{"formula": "oxygen on Zr(0001), after 3 L of O2 at 300 K", "xc": "PET-MAD (a learned potential)", "differential adsorption energy of atomic oxygen at the coverage reached [eV]": -6.76, "average E_ads of O [eV]": -6.92}
{"formula": "oxygen on Ru_ML/Pt(111) exposed to 30 L O2 at 200 K", "xc": "the mean of r2SCAN and BEEF-vdW", "differential adsorption energy of atomic oxygen at the coverage reached [eV]": -2.01, "average E_ads of O [eV]": -2.54}